* bare TiN(100) slab, bis(ethylcyclopentadienyl)ruthenium adsorbed on a full inhibitor layer of methanethiol (bound by MeSH → CH3S* + ½ H2; 6.2 per nm²), 1.78 nm² of surface per supercell: rev-vdW-DF2//r2SCAN+rVV10 (remark: not checked against measurements) molecular adsorption energy (negative if bound) -0.68 eV
* clean (0001) facet of Ru, TiBr4 adsorbed, 1.01 nm² of surface per supercell: RPBE//r2SCAN+rVV10 (remark: not checked against measurements; the adsorbed molecule has a nearly broken bond) molecular adsorption energy (negative if bound) -1.57 eV
* hydroxylated m-ZrO$_{2}$($\bar{1}$11) with 4.5 bridging OH/nm², MoCl5 adsorbed on a full inhibitor layer of bis(dimethylamino)dimethylsilane (bound by SiMe2(NMe2)2 + H* → SiC4H12N* + C2H7N; 2.3 per nm²), 1.33 nm² of surface per supercell: rev-vdW-DF2//r2SCAN+rVV10 (remark: not checked against measurements; the reference layer relaxed to a lower form) molecular adsorption energy (negative if bound) -0.39 eV
* a-Al$_{2}$O$_{3}$ with an OH site density of 7.2 sites/nm², RuO4 adsorbed, 1.11 nm² of surface per supercell: rev-vdW-DF2//r2SCAN+rVV10 (remark: not checked against measurements; includes a surface proton's move; one patch of a glass that a learned potential made; the slab has a lower form) molecular adsorption energy (negative if bound) -0.70 eV